low-density non-crystalline InGaZnO₄ (mass density 4.75 g/cm³), O atom (bonded to 2 Ga and 1 Zn; 2.79 Å from the defect) at an O vacancy holding two H (charge 0; as two H on metals; the missing O was bonded to 2 In and 1 Ga; nearest metals Ga at 1.7 Å, In at 2.0 Å, In at 2.4 Å, Ga at 3.3 Å and Zn at 3.8 Å); LAK on r2SCAN geometries (remark: such values missed their lab check; a learned potential made the glass; the sign means little, as η is near 1); ¹⁷O quadrupole coupling C_Q (eQV_zz/h): 4.47 MHz